Y₂Pd₂Al [C2/c, no. 15] | r2SCAN | spectral reflectance R(λ) at 450 nm 43 % | spectral reflectance R(λ) at 550 nm 59 % | spectral reflectance R(λ) at 633 nm 65 % | spectral reflectance R(λ) at 650 nm 66 %
NaScVBr₆ [P3̄1c, no. 163] | r2SCAN+U+rVV10 shifted to the HSE06 gap | real part of the refractive index at 589 nm with the electric field perpendicular to c 1.98 | refractive index n in the crystallographic c direction at λ = 589 nm 1.93
La₇Ni₂Te₂ [Imm2, no. 44] | r2SCAN | spontaneous magnetization 0.001 T | P(E_F) 3 %
Ti12InSn3 [Pmmm] | r2SCAN | calculated band gap including spin-orbit coupling 0.00 eV